DFT results

r2SCAN predicts that an O atom (bonded to 1 In, 1 Ga and 2 Zn at 1.87 to 2.11 Å) in amorphous multicomponent oxide with In, Ga and Zn cations in a mole ratio of 2:3:1 (defect-free, melt-quenched sample 6) (remark: such values missed their lab check; a learned potential made the glass) has a ¹⁷O quadrupolar coupling constant C_Q of -2.70 MHz and an electric field gradient asymmetry parameter of 0.32. PBEsol on HSE06 geometries gives the C_Si-Zr_Si complex in alpha-quartz SiO2 (charge -1, spin 1/2, about C1 symmetry, nucleus: Si with 4 O at 1.60 to 1.62 Å, 2.54 Å from the atom with the most spin) (remark: a lower, rearranged state exists; the isotropic part lacks core polarization) an isotropic HFCC of ²⁹Si of -23.2 MHz and an anisotropic HF interaction constant b for ²⁹Si (defined by A∥ = a + 2b) of -2.25 MHz. RPBE//rev-vdW-DF2 gives the reaction CoCp2(g) + 5/7 (CH3)3CNH2(g) → Co(s) + 15/7 CpH(g) + 5/7 CH3C(CH2)NH2(g) (remark: this method missed its lab check, putting depositions too far uphill) an electronic energy of reaction of 0.60 eV, a reaction free energy at 200 °C with each gas at 1 bar of -0.38 eV, a reaction free energy at 300 °C with each gas at 1 bar of -0.57 eV and a reaction free energy at 400 °C with each gas at 1 bar of -0.75 eV. RPBE//rev-vdW-DF2 gives the elementary step HCOOH* → HCOO* + H* on Ir(111) precovered with 1.9 cyclopentadienyl groups per nm² (in-plane cell area 1.61 nm²) (remark: the layer has a lower arrangement that the search missed; any barrier to entering the layer is left out) an apparent activation barrier, referenced to the gas-phase reactant of 0.44 eV. optB88-vdW//rev-vdW-DF2 gives Cu(C2H5)* on Al/Cu-terminated η2-CuAl(001), Miller indices in the b < c < a setting (remark: the same calculation in rev-vdW-DF2 missed its lab check) a reaction energy of formation from solid copper, gaseous CH4 and gaseous H2 of 1.08 eV. B3LYP-D4/C-PCM predicts that the second transition state in the aqueous cleavage of the Mo-O bond of MoO2(OH)-OMoO2OH (a cluster model of MoO3) by NH2OH (by its O) (3 further explicit waters, etchant at 1 mol/L, a path on which the metal first binds the new group; at this point: Mo-O breaks) has a r(Mo–O_leaving) of 3.098 Å and an abs(ν_imag) of 47 cm⁻¹. ωB97M-V//ωB97X-D3(BJ) gives the initial complex formed between HfCl3F and HF in the gas phase before protolytic cleavage to HfCl2F2 and HCl (in the singlet electronic state) (remark: not checked against measurements) a relative enthalpy ΔH at 298 K (isolated reactants taken as zero) of -33.0 kJ mol⁻¹. PBEsol on rescaled r²SCAN geometries predicts that a free-standing 1.02 nm diameter [110] nanowire of TaN [Fm-3m] (Ta12N12 per period, 24 atoms in total) (remark: this method missed its lab check on elements' work functions) has a work function of 4.17 eV.